crystal	case	functional	remark	result
AlN(0001) surface with F at three-quarter coverage with respect to the top Al layer	recoil ejection of AlF from the surface, collective outward surface-normal recoil of 13.12 eV on AlF with its co-shared ligands, 3 Al-N, 1 Al-F and 1 F-Al substrate bonds, Al 1.69 Å below the highest atom, 1.00 nm² cell, 0 K, one trajectory, ejecta = kicked atoms and ligands that came along, less those that separated	r2SCAN molecular dynamics	-	force pulling the departing fragment back (at 7.43 fs) 6.39 eV/Å; force pulling the departing fragment back (at 15.93 fs) 6.95 eV/Å; force pulling the departing fragment back (at 26.05 fs) 5.41 eV/Å; force pulling the departing fragment back (at 38.9 fs) 4.12 eV/Å; force pulling the departing fragment back (at 60.97 fs) 1.07 eV/Å; force pulling the departing fragment back (at 90.71 fs) -0.45 eV/Å
OH-bearing amorphous HfO2 with 6.7 OH per nm²	recoil ejection of Hf from the surface, kick along the outward normal to the Hf atom, which has 7 Hf-O bonds to the surface and lies 4.27 Å below the highest atom, 1.19 nm² cell at 0 K, one trajectory after a recoil of 27.55 eV, the departing fragment being the kicked atoms with any ligands that hung on them, less any that have broken away	r2SCAN molecular dynamics	a learned potential made the glass	force pulling the departing fragment back (at 221.8 fs) 0.97 eV/Å; force pulling the departing fragment back (at 248.8 fs) 2.30 eV/Å
(111) surface of copper, initially bare, with 13.7 hydrogen atoms added per square nanometer	recoil ejection of CuH from the surface, single trajectory, E_recoil = 5.716 eV, whole-group kick of CuH (shared ligands counted) outward along the normal, 9 Cu-Cu + 2 Cu-H + 2 H-Cu anchoring bonds, Cu depth 0.79 Å below the highest atom, 0.66 nm² cell at 0 K, departing fragment = kicked atoms + attached ligands − anything broken off	r2SCAN molecular dynamics	-	force pulling the departing fragment back (at 13.95 fs) 1.19 eV/Å; force pulling the departing fragment back (at 26.97 fs) 0.94 eV/Å; force pulling the departing fragment back (at 40.17 fs) 2.13 eV/Å; force pulling the departing fragment back (at 55.57 fs) 2.19 eV/Å; force pulling the departing fragment back (at 73.17 fs) 2.25 eV/Å; force pulling the departing fragment back (at 99.57 fs) 1.54 eV/Å
a-InGaZnO4 with each replaced O exchanged for 2 F, 7.7 per nm², starting from the bare surface	recoil ejection of ZnF from the surface, kick along the outward normal to the group ZnF as a whole with ligands that it shared with its neighbours, which has 1 Zn-O, 3 Zn-F and 1 F-Ga bonds to the surface and whose Zn lies 1.01 Å below the highest atom, 1.16 nm² cell at 0 K, one trajectory after a recoil of 7.113 eV, the departing fragment being the kicked atoms with any ligands that hung on them, less any that have broken away	r2SCAN molecular dynamics	may be off, as the trajectory didn't conserve energy well; a learned potential made the glass	force pulling the departing fragment back (at 147.83 fs) 0.60 eV/Å; force pulling the departing fragment back (at 188.89 fs) -0.03 eV/Å; force pulling the departing fragment back (at 227.89 fs) -0.44 eV/Å
α-cristobalite SiO2(101) with Si–H at a density of 4.9 nm⁻²	recoil ejection of Si from the surface, kick along the outward normal to the Si atom, which has 4 Si-O bonds to the surface and lies 2.36 Å below the highest atom, 1.63 nm² cell at 0 K, one trajectory after a recoil of 30.41 eV, the departing fragment being the kicked atoms with any ligands that hung on them, less any that have broken away	r2SCAN molecular dynamics	-	force pulling the departing fragment back (at 37.11 fs) 4.80 eV/Å; force pulling the departing fragment back (at 46.88 fs) 3.51 eV/Å; force pulling the departing fragment back (at 60.88 fs) 4.01 eV/Å; force pulling the departing fragment back (at 97.14 fs) 0.32 eV/Å; force pulling the departing fragment back (at 127.14 fs) -2.92 eV/Å
Si0.5Ge0.5(100) with Si-bonded OH and Ge-bonded H on each dimer, placed on alternate sides of the row	recoil ejection of GeH from the surface, kick along the outward normal to the group GeH as a whole, which has 1 Ge-Ge and 2 Ge-Si bonds to the surface and whose Ge lies 2.12 Å below the highest atom, 1.22 nm² cell at 0 K, one trajectory after a recoil of 8.166 eV, the departing fragment being the kicked atoms with any ligands that hung on them, less any that have broken away	r2SCAN molecular dynamics	-	force pulling the departing fragment back (at 144.74 fs) 0.31 eV/Å; force pulling the departing fragment back (at 182.16 fs) -0.89 eV/Å